{"formula": "magnesium iron phosphide Mg2Fe3P", "sg": "R-3m", "xc": "r²SCAN", "mean Bader charge (Mg) [e]": 1.57, "mean Bader charge (Fe) [e]": -0.58, "mean Bader charge (P) [e]": -1.40}
{"formula": "ordered K0.5Na0.5TlBr4", "sg": "I-4", "xc": "r²SCAN+rVV10", "electron density of states mass [m_e]": 0.45, "effective density of conduction states at 300 K [per cm³]": 7.6e+18, "distance to the next conduction band [eV]": 0.92, "hole mass [m_e]": 3.8, "hole density of states mass [m_e]": 8.2, "effective density of valence states at 300 K [per cm³]": 5.9e+20}
{"formula": "barium gallium ruthenium oxide Ba2GaRuO6", "sg": "Fm-3m", "xc": "r²SCAN", "electrons per atom (filled shells, Ba 5p)": 5.9, "band centre from the valence band top (filled shells, Ba 5p) [eV]": -10.57, "electrons per atom (filled shells, Ga 4s)": 0.5, "band centre from the valence band top (filled shells, Ga 4s) [eV]": -7.13, "electrons per atom (filled shells, Ga 4p)": 0.7, "band centre from the valence band top (filled shells, Ga 4p) [eV]": -4.82}
{"formula": "intermetallic Ta3Nb2W", "sg": "Imma", "xc": "r²SCAN", "elastic constant (C44) [GPa]": 55.3, "elastic constant (C55) [GPa]": 69.0, "elastic constant (C66) [GPa]": 54.8}
{"formula": "NaPdTeO6", "sg": "P-31c", "xc": "r²SCAN", "field gradient Vzz (O) [×10²¹ V/m²]": -10.5, "field gradient's asymmetry (O)": 0.83, "quadrupole coupling size (O) [MHz]": 6.49, "highest NQR line (O) [MHz]": 1.76}
{"formula": "ordered Ba0.5Ca0.5SO4", "sg": "P-3m1", "xc": "r²SCAN", "quadrupole coupling size (Ca) [MHz]": 2.24, "highest NQR line (Ca) [MHz]": 0.481, "field gradient Vzz (S) [×10²¹ V/m²]": -0.99, "field gradient's asymmetry (S)": 0.00, "quadrupole coupling size (S) [MHz]": 1.66, "highest NQR line (S) [MHz]": 0.829}
{"formula": "intermetallic Zr6FeNi", "sg": "Amm2", "xc": "r²SCAN", "mean Bader basin volume (Zr) [Å³]": 19.7, "mean Bader basin volume (Fe) [Å³]": 21.4, "mean Bader basin volume (Ni) [Å³]": 21.0}
{"formula": "AgMg(SeO3)2", "sg": "C2/m", "xc": "r²SCAN", "formation energy [eV/atom]": -1.12}
{"formula": "C6H5AlO6P2", "sg": "P21/c", "xc": "r²SCAN+rVV10", "formation energy [eV/atom]": -1.17}
{"formula": "intermetallic SrMg4Au2", "sg": "P4_2/mnm", "xc": "r²SCAN", "formation energy [eV/atom]": -0.54}
{"formula": "Li3Ga(BO3)2", "sg": "P-1", "xc": "r²SCAN", "bulk modulus [GPa]": 73}
{"formula": "C5H13ClN2O2S", "sg": "P2_1/m", "xc": "r²SCAN+rVV10", "distance to the next valence band [eV]": 0.00}
{"formula": "C2H6N2O", "sg": "P2_12_12_1", "xc": "r²SCAN+rVV10", "hole mass (along b) [m_e]": 8.8, "hole mass (along c) [m_e]": 10, "hole mass (along a) [m_e]": 49}
{"formula": "barium rhodium fluoride Ba8Rh2F", "sg": "C2/m", "xc": "r²SCAN+rVV10", "field gradient Vzz (Rh) [×10²¹ V/m²]": -4.51, "field gradient's asymmetry (Rh)": 0.87, "field gradient Vzz (F) [×10²¹ V/m²]": 0.49, "field gradient's asymmetry (F)": 0.93}
{"formula": "C20H24CuN18O8", "sg": "P-1", "xc": "r²SCAN+rVV10", "elastic constant (C44) [GPa]": 7.1, "elastic constant (C55) [GPa]": 7.0, "elastic constant (C66) [GPa]": 9.2, "elastic constant (C14) [GPa]": 0.4, "elastic constant (C15) [GPa]": 3.0, "elastic constant (C16) [GPa]": -3.6}
{"formula": "chromium manganese boride CrMnB", "sg": "C2/m", "xc": "r²SCAN", "largest spin moment within a sphere [μB]": 2.04}
{"formula": "CaN", "sg": "C2/m", "xc": "r²SCAN", "mean Bader basin volume (Ca) [Å³]": 15.0, "mean Bader basin volume (N) [Å³]": 20.1}
{"formula": "sodium lithium protactinium chloride NaLiPaCl6", "sg": "P-31c", "xc": "r²SCAN+rVV10", "net magnetic moment [μB/atom]": 0.11}
{"formula": "C16H11N5S2", "sg": "P-1", "xc": "HSE06", "calculated band gap [eV]": 2.72}
{"formula": "Rb3Na4Au4", "sg": "Immm", "xc": "r²SCAN", "mean Bader charge (Rb) [e]": 0.70, "mean Bader charge (Na) [e]": 0.74, "mean Bader charge (Au) [e]": -1.27}
{"formula": "intermetallic Co3Rh", "sg": "Pmm2", "xc": "r²SCAN", "permittivity at 633 nm (ε1)": -9.1, "permittivity at 633 nm (ε2)": 34}
{"formula": "intermetallic BaSnBi", "sg": "Immm", "xc": "r²SCAN+rVV10", "states at the Fermi level [per eV per atom]": 0.40}
{"formula": "cerium americium tantalum oxide CeAm2TaO6", "sg": "P2_1/c", "xc": "r²SCAN+U", "density [g/cm³]": 10.18}
{"formula": "intermetallic Mg2AgAu", "sg": "P4/mmm", "xc": "r²SCAN", "nearest neighbours (Mg–Au) [Å]": 2.82, "nearest neighbours (Mg–Ag) [Å]": 2.87}
{"formula": "C8H16Br2CuN8O2", "sg": "P2_1/c", "xc": "r²SCAN+rVV10", "nearest neighbours (C–H) [Å]": 1.08, "nearest neighbours (N–N) [Å]": 1.28, "nearest neighbours (C–N) [Å]": 1.32, "nearest neighbours (C–O) [Å]": 1.41, "nearest neighbours (Cu–N) [Å]": 1.97, "nearest neighbours (Cu–Br) [Å]": 2.46}
{"formula": "Sc5Pd4Cu", "sg": "P4/mmm", "xc": "r²SCAN", "nearest neighbours (Sc–Cu) [Å]": 2.82, "nearest neighbours (Sc–Pd) [Å]": 2.84}
{"formula": "Y2RhCuGa4", "sg": "Amm2", "xc": "r²SCAN", "elastic constant (C44) [GPa]": 45.6, "elastic constant (C55) [GPa]": 57.9, "elastic constant (C66) [GPa]": 92.6}
{"formula": "intermetallic Sc3Mn2Ga9", "sg": "Immm", "xc": "r²SCAN", "electrons per atom (filled shells, Ga 4p)": 2.4, "band centre from the Fermi level (filled shells, Ga 4p) [eV]": -3.88}
{"formula": "intermetallic In5Ga2Bi5", "sg": "C2/m", "xc": "r²SCAN+rVV10", "width of hyperbolic range [eV]": 0.00, "mean interband ε2 from 800 to 2500 nm": 75}
{"formula": "Rb2PdCl4", "sg": "P4/mmm", "xc": "r²SCAN+rVV10", "formation energy [eV/atom]": -1.67}
{"formula": "ErRh3Si2", "sg": "P6/mmm", "xc": "r²SCAN", "interband ε2 (0.5 eV)": 40, "interband ε2 (0.75 eV)": 42, "interband ε2 (1 eV)": 34, "interband ε2 (1.25 eV)": 21, "interband ε2 (1.5 eV)": 18, "interband ε2 (2 eV)": 16}
{"formula": "Tl3PO3S", "sg": "P63", "xc": "r²SCAN+rVV10 shifted to the HSE06 gap", "refractive index at long wavelengths": 2.27, "electronic permittivity": 5.16, "refractive index at 589 nm": 2.42, "birefringence at long wavelengths": 0.094, "birefringence at 589 nm": 0.122, "Abbe number": 11}